First-principles data

1. Y24Al7RhO48(-111) slab (P1): r²SCAN surface formation energy 1.14 J m⁻²
2. antifluorite magnesium silicide, cobalt at an interstitial site: r2SCAN, against HSE06's band edges donor ionisation energy (E_C − E_D) 0.06 eV, energy separation between the deepest defect level and the nearest band edge 0.06 eV
3. rhombohedral antimony telluride: r2SCAN+rVV10 calculated minimum vertical gap between the valence and conduction bands 0.29 eV
4. Sc5Sn (Cmmm): r²SCAN (remark: the magnetic order is undecided) net magnetization 0.47 μB/atom
5. 1T-zirconium ditelluride, scheme: MBD-FI, parts: layers: HSE06+TS (on r2SCAN+D4's structures) interlayer binding energy at the HSE06+TS level 28.2 meV/Å^2
6. Na4F3 (R-3m): r²SCAN bulk elastic modulus 34 GPa
7. Li4CuAgGe2(0001) slab (R-3m): r2SCAN+rVV10 surface formation energy 0.59 J m⁻²
8. Ti3W2Re3 (Immm): r²SCAN mean atomic volume 15.3 Å3/atom